Simulation summary

Calculations on the gas-phase reaction Ir(acac)(cod) → Ir(cyclo[CH2CH2CHCHCH2CHCHCH])(acac) + H (acac: acetylacetonate, cod: 1,5-cyclooctadiene) with PBE0-D3(BJ) (remark: not checked against measurements) yield a 298 K enthalpy of reaction of 365.4 kJ/mol and a ΔS_rxn (298 K, 1 bar) of 130 J/(mol K). Calculations on the reaction WF6 → WF5* + F* at a full inhibitor layer of acetylacetone (enol) (bound by Hacac → C5H7O2* + ½ H2; 3.4 per nm²) on pristine TiN(100) (1.78 nm² cell) with rev-vdW-DF2//r²SCAN+rVV10 (remark: not checked against measurements; its electronic state is in doubt; the adsorbed precursor is ionized, so this holds only at about one per cell) yield a reaction barrier from the adsorbed state of 2.46 eV. Calculations on brittle cleavage along a (0001) sheet of Cu solutes occupying Ru lattice sites in Ru (P63/mmc) (3.95 Cu per nm² or 1 per 4 primitive cells of the plane, neutral cell, cut between atomic planes 2.13 Å apart, with Cu on the relaxed surface after cleaving) with r2SCAN yield a Bader charge on Cu of 0.03 e, a minimum Cu-Ru distance of 2.657 Å and a vertical position of Cu with respect to the outermost host atom (positive outward) of 0.11 Å. With r²SCAN-D4//rev-vdW-DF2, we obtain for solid In(Me)3 (molecular crystal, space group R3) (remark: the same calculation in rev-vdW-DF2 missed its lab check on differences between like compounds; melting and decomposition are ignored; this method overstates metal-organics' vapor pressures, on average over tenfold; a very soft mode may overstate the entropy and pressure) a common logarithm of the equilibrium vapor pressure in Pa at -75 °C of -3.0, a common logarithm of the equilibrium vapor pressure in Pa at -25 °C of 0.6, a common logarithm of the equilibrium vapor pressure in Pa at 25 °C of 2.9 and an equilibrium sublimation temperature at p = 1 Torr of 280 K. With rev-vdW-DF2, we obtain for an ordered monolayer of the phosphonic acid C8H19O3P (R-PO(OH)2 → RPO3H* + H*, R = octyl, H* on a surface anion) on adsorbate-free monoclinic HfO2(-111) surface (2.29 molecules per nm², 1 per cell) (remark: this kind of calculation missed its lab check; such tilts were far too large; protons moved, so the layer isn't quite the equation's product) a chain tilt angle from the surface normal of 70 degrees. Calculations on the gas-phase dissociative electron attachment e⁻ + GaCl(OH)2 → Ga(OH)2⁻ + Cl with PBE0-D3(BJ)//ωB97X-D3(BJ) (remark: not checked against measurements) yield a thermochemical threshold at 0 K of 2.27 eV. Calculations on Ga-doped W(110) (one substitutional Ga in the topmost layer) with rev-vdW-DF2 yield a height h of Ga above the top atoms of the bare surface of 0.37 Å, a deviation of the gallium atom from the regular lattice position of 0.37 Å, a nearest Ga–W separation of 2.80 Å, a Bader charge on Ga of -0.14 e and a max. host atom displacement of 0.04 Å. With HISS, we obtain for interstitial H in amorphous In-Ga-Zn oxide (In:Ga:Zn = 3:1:2) (168-atom sample no. 6) (remark: a learned potential made the glass; not checked against measurements) a level depth E_C − ε(+1/-1) with each charge at its own most stable site (charge -1 limited to the hydride form) of -0.66 eV and a (+1/-1) charge transition level below the conduction band minimum, between the most stable site of each charge state of -0.66 eV. Calculations on a dangling bond on an N atom bonded to three Ga, near the Al2O3–Al0.25Ga0.75N(0001) interface (1.2 Å into the Al0.25Ga0.75N from interface 2, the N face, (000-1), of Al0.25Ga0.75N against Al2O3) with TASK (remark: one site in one model; shallow levels aren't counted) yield a stable defect charge at E_F − E_V = 0, with E_V that of Al0.25Ga0.75N of 0.00 e and a favored charge state under n-type-limit conditions, E_F = E_C of Al0.25Ga0.75N of -1 e. With r²SCAN+rVV10, we obtain for rock salt Ga0.75Sc0.25N with Y on 16.7% of the cation sites (stress-free, one quasi-random Ga28Sc12Y8N48 cell) a mean q_B(Ga) of 1.65 e, a mean q_B(Sc) of 1.92 e, a mean q_B(Y) of 2.00 e and a mean q_B(N) of -1.77 e. With r²SCAN+rVV10//rev-vdW-DF2, we obtain for the dissociation step CH3C(CH2)CH2(ad) → C(CH2)3(ad) + H(ad) on the Mo(111) facet (tmm: trimethylenemethane) (remark: not checked against measurements) an energy change of the surface reaction, each species adsorbed on its own of -0.50 eV. With r2SCAN, we obtain for an In atom (with a share of the trapped electrons; neighbours O at 2.10, 2.20, 2.30 and 2.42 Å; nearest metal Zn at 2.58 Å; 3.84 Å from the defect) at interstitial H (charge -1; as a hydroxyl; nearest metals Zn at 2.4 Å, Zn at 2.5 Å, Ga at 2.5 Å, Ga at 2.8 Å and In at 3.2 Å) in amorphous InGaZnO_x (In/Ga/Zn molar ratio 1/1/4) (remark: a learned potential made the glass; it may ionize in a larger cell; metals trap two of the electrons, and in HSE06 such forms are almost never as stable as charge +1; includes a lasting rearrangement of the glass) a number of s electrons gained within the atom's sphere on introducing the defect of 0.14.